Calculated properties

MnIr3 (space group P63/mmc) by r2SCAN meta-GGA => mean Bader basin volume (Mn) 8.9 Å³, mean Bader basin volume (Ir) 15.5 Å³
Li2HgGeF8 (space group C2/m) by r2SCAN meta-GGA => mean Bader basin volume (Li) 3.3 Å³, mean Bader basin volume (Hg) 18.8 Å³, mean Bader basin volume (Ge) 5.4 Å³, mean Bader basin volume (F) 14.0 Å³
DyCdInCl6 (space group P-31c) by r2SCAN+rVV10 => mean Bader basin volume (Dy) 15.2 Å³, mean Bader basin volume (Cd) 15.9 Å³, mean Bader basin volume (In) 31.2 Å³, mean Bader basin volume (Cl) 33.5 Å³
LaNiIr2Al4 (space group R-3m, rhombohedral) by r2SCAN meta-GGA => mean Bader basin volume (La) 24.7 Å³, mean Bader basin volume (Ni) 14.1 Å³, mean Bader basin volume (Ir) 32.3 Å³, mean Bader basin volume (Al) 8.3 Å³
La8CoRh2Pd (space group P2/m, monoclinic) by r2SCAN meta-GGA => mean Bader basin volume (La) 30.7 Å³, mean Bader basin volume (Co) 29.4 Å³, mean Bader basin volume (Rh) 36.0 Å³, mean Bader basin volume (Pd) 38.9 Å³
neodymium hydroxide (space group P63/m, hexagonal) by r2SCAN meta-GGA => mean Bader basin volume (Nd) 15.5 Å³, mean Bader basin volume (O) 14.1 Å³, mean Bader basin volume (H) 3.1 Å³
La2ScPd3Al4 (space group P-4m2, tetragonal) by r2SCAN meta-GGA => mean Bader basin volume (La) 22.9 Å³, mean Bader basin volume (Sc) 13.3 Å³, mean Bader basin volume (Pd) 30.5 Å³, mean Bader basin volume (Al) 14.8 Å³
Ca3AuZn8 (space group R3m, rhombohedral) by r2SCAN meta-GGA => mean Bader basin volume (Ca) 13.7 Å³, mean Bader basin volume (Au) 26.6 Å³, mean Bader basin volume (Zn) 18.8 Å³
FeCo7Ni2 (space group P-1, triclinic) by r2SCAN meta-GGA => mean Bader basin volume (Fe) 10.4 Å³, mean Bader basin volume (Co) 10.8 Å³, mean Bader basin volume (Ni) 11.0 Å³
Ti8C3N (space group P63mc, hexagonal) by r2SCAN meta-GGA => mean Bader basin volume (Ti) 12.8 Å³, mean Bader basin volume (C) 13.6 Å³, mean Bader basin volume (N) 12.6 Å³
Ca4InN (space group Cmcm, orthorhombic) by r2SCAN+rVV10 => mean Bader basin volume (Ca) 17.0 Å³, mean Bader basin volume (In) 68.6 Å³, mean Bader basin volume (N) 21.2 Å³
Ti5InSb2 (space group I4/mcm, tetragonal) by r2SCAN meta-GGA => mean Bader basin volume (Ti) 13.1 Å³, mean Bader basin volume (In) 25.1 Å³, mean Bader basin volume (Sb) 29.1 Å³
BaZn2(PO4)2 (space group P21/c) by r2SCAN meta-GGA => mean Bader basin volume (Ba) 25.5 Å³, mean Bader basin volume (Zn) 10.9 Å³, mean Bader basin volume (P) 2.8 Å³, mean Bader basin volume (O) 16.9 Å³
CaPbBr4 (space group C2/m, monoclinic) by r2SCAN+rVV10 => mean Bader basin volume (Ca) 13.8 Å³, mean Bader basin volume (Pb) 25.3 Å³, mean Bader basin volume (Br) 40.3 Å³
LiAgZrF6 (space group P-31c, trigonal) by r2SCAN meta-GGA => mean Bader basin volume (Li) 3.0 Å³, mean Bader basin volume (Ag) 20.3 Å³, mean Bader basin volume (Zr) 9.9 Å³, mean Bader basin volume (F) 15.7 Å³
NaMn3V4O12 (space group C2/m, monoclinic) by r2SCAN+U => mean Bader basin volume (Na) 7.8 Å³, mean Bader basin volume (Mn) 8.8 Å³, mean Bader basin volume (V) 7.0 Å³, mean Bader basin volume (O) 11.4 Å³